| compound | symmetry | case | theory | remark | WF [eV] |
|---|---|---|---|---|---|
| (1 1 1) PuGe$_3$ surface | Pm$\bar{3}$m, cubic | thickness t = 9.7 Å | DFT (PBEsol) | not the ground state | 3.93 |
| (1 0 0) MgY$_2$Ga$_2$ surface | P4/mbm, tetragonal | thickness t = 11.0 Å | HISS+SOC | - | 3.23 |
| V2In | I4/mmm | (110) surface, 11.2 Å film | DFT (r2SCAN) | - | 4.53 |
| (0 1 0) Ta$_4$W$_3$ surface | Cm, monoclinic | thickness t = 6.4 Å | hybrid DFT (HSE06) | - | 4.10 |